Q: What does derived from the RPA on the volume (on r2SCAN's orbitals) give for AlTh2Si2 [Immm, no. 71]?
A: The mass of Th per volume by the RPA is 6.88 g/cm³.

Q: What does derived from the RPA on the volume (on r2SCAN's orbitals) give for ThBN [Cmcm, no. 63]?
A: The mass of Th per volume by the RPA is 9.61 g/cm³.

Q: What does derived from the RPA on the volume (on r2SCAN's orbitals) give for rocksalt ThS?
A: The mass of Th per volume by the RPA is 8.42 g/cm³.

Task: estimate the derived from the RPA on the volume (on r2SCAN's orbitals) result for Th2CN [R-3m].
Answer: mass of Th per volume by the RPA 10.56 g/cm³